Calculated properties

trigonal Cs₃RbAu₂H₆ (P3̄m1, trigonal) was studied in r2SCAN+rVV10 shifted to the HSE06 gap, where its photon energy at which the direct absorption coefficient reaches 1 μm⁻¹ equals 3.28 eV, its calculated absorption edge offset above Eg equals 0.46 eV, its photon energy at which the direct absorption coefficient reaches 10 μm⁻¹ equals 3.44 eV, its α at 589 nm (direct transitions only) equals 0.00 per μm and its ideal solar conversion efficiency of a 0.5 micron thick PV cell without phonon-assisted absorption equals 2.0 %.

Within r2SCAN+U+rVV10 shifted to the HSE06 gap, KCo2RhCl8 (R-3) is found to have a photon energy at which the direct absorption coefficient reaches 1 μm⁻¹ of 2.99 eV, a calculated absorption edge offset above Eg of 0.02 eV, a photon energy at which the direct absorption coefficient reaches 10 μm⁻¹ of 3.22 eV, an α at 589 nm (direct transitions only) of 0.00 per μm and an ideal solar conversion efficiency of a 0.5 micron thick PV cell without phonon-assisted absorption of 4.6 %.

triclinic C₆H₁₅Cl₂N (P1̄, triclinic) was studied in r2SCAN+rVV10 shifted to the HSE06 gap, where its photon energy at which the direct absorption coefficient reaches 1 μm⁻¹ equals 6.17 eV, its calculated absorption edge offset above Eg equals 0.09 eV, its photon energy at which the direct absorption coefficient reaches 10 μm⁻¹ equals 7.61 eV, its α at 589 nm (direct transitions only) equals 0.00 per μm and its ideal solar conversion efficiency of a 0.5 micron thick PV cell without phonon-assisted absorption equals 0.0 %.

Within r2SCAN+rVV10 shifted to the HSE06 gap, Mg(NO3)2·6H2O (P21/c) is found to have a photon energy at which the direct absorption coefficient reaches 1 μm⁻¹ of 5.86 eV, a calculated absorption edge offset above Eg of 0.17 eV, a photon energy at which the direct absorption coefficient reaches 10 μm⁻¹ of 6.58 eV, an α at 589 nm (direct transitions only) of 0.00 per μm and an ideal solar conversion efficiency of a 0.5 micron thick PV cell without phonon-assisted absorption of 0.0 %.

Within r2SCAN shifted to the HSE06 gap, Ca2SnO4 (Pccn) is found to have a photon energy at which the direct absorption coefficient reaches 1 μm⁻¹ of 4.91 eV, a calculated absorption edge offset above Eg of 0.14 eV, a photon energy at which the direct absorption coefficient reaches 10 μm⁻¹ of 5.74 eV, an α at 589 nm (direct transitions only) of 0.00 per μm and an ideal solar conversion efficiency of a 0.5 micron thick PV cell without phonon-assisted absorption of 0.0 %.

pseudowollastonite-type BaGeO₃ was studied in r2SCAN shifted to the HSE06 gap, where its photon energy at which the direct absorption coefficient reaches 1 μm⁻¹ equals 5.64 eV, its calculated absorption edge offset above Eg equals 0.23 eV, its photon energy at which the direct absorption coefficient reaches 10 μm⁻¹ equals 6.41 eV, its α at 589 nm (direct transitions only) equals 0.00 per μm and its ideal solar conversion efficiency of a 0.5 micron thick PV cell without phonon-assisted absorption equals 0.0 %.

rhombohedral Be₂(BO₃)Br (R3̄c, rhombohedral) was studied in r2SCAN shifted to the HSE06 gap, where its photon energy at which the direct absorption coefficient reaches 1 μm⁻¹ equals 6.38 eV, its calculated absorption edge offset above Eg equals 0.10 eV, its photon energy at which the direct absorption coefficient reaches 10 μm⁻¹ equals 7.15 eV, its α at 589 nm (direct transitions only) equals 0.00 per μm and its ideal solar conversion efficiency of a 0.5 micron thick PV cell without phonon-assisted absorption equals 0.0 %.

Within r2SCAN+rVV10 shifted to the HSE06 gap, RbK2GeSe3 (C2/m) is found to have a photon energy at which the direct absorption coefficient reaches 1 μm⁻¹ of 2.92 eV, a calculated absorption edge offset above Eg of 0.05 eV, a photon energy at which the direct absorption coefficient reaches 10 μm⁻¹ of 3.25 eV, an α at 589 nm (direct transitions only) of 0.00 per μm and an ideal solar conversion efficiency of a 0.5 micron thick PV cell without phonon-assisted absorption of 5.4 %.

trigonal ZnMn₂O₈ (P3̄, trigonal) was studied in r2SCAN+rVV10 shifted to the HSE06 gap, where its photon energy at which the direct absorption coefficient reaches 1 μm⁻¹ equals 2.89 eV, its calculated absorption edge offset above Eg equals 0.08 eV, its photon energy at which the direct absorption coefficient reaches 10 μm⁻¹ equals 2.94 eV, its α at 589 nm (direct transitions only) equals 0.00 per μm and its ideal solar conversion efficiency of a 0.5 micron thick PV cell without phonon-assisted absorption equals 5.8 %.

Within r2SCAN+U shifted to the HSE06 gap, rhombohedral Ba₂La₂NiTe₂O₁₂ (R3̄, rhombohedral) is found to have a photon energy at which the direct absorption coefficient reaches 1 μm⁻¹ of 4.85 eV, a calculated absorption edge offset above Eg of 0.21 eV, a photon energy at which the direct absorption coefficient reaches 10 μm⁻¹ of 5.31 eV, an α at 589 nm (direct transitions only) of 0.00 per μm and an ideal solar conversion efficiency of a 0.5 micron thick PV cell without phonon-assisted absorption of 0.0 %.

Na3VF6 (P21/c) was studied in r2SCAN+U shifted to the HSE06 gap, where its photon energy at which the direct absorption coefficient reaches 1 μm⁻¹ equals 7.34 eV, its calculated absorption edge offset above Eg equals 3.62 eV, its photon energy at which the direct absorption coefficient reaches 10 μm⁻¹ equals 7.60 eV, its α at 589 nm (direct transitions only) equals 0.00 per μm and its ideal solar conversion efficiency of a 0.5 micron thick PV cell without phonon-assisted absorption equals 0.1 %.

monoclinic ZnCoF₅ (P2₁/c, monoclinic) was studied in r2SCAN+U shifted to the HSE06 gap, where its photon energy at which the direct absorption coefficient reaches 1 μm⁻¹ equals 4.18 eV, its calculated absorption edge offset above Eg equals 0.03 eV, its photon energy at which the direct absorption coefficient reaches 10 μm⁻¹ equals 4.76 eV, its α at 589 nm (direct transitions only) equals 0.00 per μm and its ideal solar conversion efficiency of a 0.5 micron thick PV cell without phonon-assisted absorption equals 0.0 %.